Computed values

| Compound | Space group | Case | Method | Remark | Result |
|---|---|---|---|---|---|
| tetragonal SrTiO3 | I4/mcm | Pt on Ti's site, charge +1, spin 1/2, about C1 symmetry, nucleus: O with 1 Pt at 1.94 Å, 1 Ti at 2.04 Å and 3 Sr at 2.66 to 2.78 Å, 1.94 Å from the atom with the most spin | DFT-HSE06 | some of the distortion may be the host's own | isotropic ¹⁷O hyperfine coupling a -8.80 MHz; axial ¹⁷O hyperfine coupling b (A∥ = a + 2b) -19.5 MHz; quadrupole coupling eQVzz/h of ¹⁷O -6.83 MHz; field-gradient asymmetry η 0.54; net spin on the atom (in its Voronoi cell) 0.117 electrons; net s spin on the atom (in its PAW sphere) 0.002 electrons |
| Nb adatom on Cu(110) | - | - | transition-state theory on r²SCAN+rVV10 | this method missed its lab check on barriers; the adatom is metastable, as it's lower once it enters or rearranges the surface; functionals disagree on its spin | rate per path of hopping in the easiest direction (25 °C) 3e+09 s⁻¹; rate per path of hopping in the easiest direction (100 °C) 1.1e+10 s⁻¹; rate per path of hopping in the easiest direction (250 °C) 4.9e+10 s⁻¹ |